First-principles data

Q: What does LDA give for Ge<sub>4</sub>Si<sub>5</sub>C<sub>3</sub> in P3m1 (under 2 GPa) (remark: doubtful)?
A: The D(E) averaged from about 0.4 eV below to about 0.4 eV above E<sub>F</sub> is 0.127 states/eV per atom.

Task: estimate the vdW-DF-cx result for Re4 S3 Se5 in Cm.
Answer: D(E) averaged from about 0.4 eV below to about 0.4 eV above E<sub>F</sub> 0.486 states/eV per atom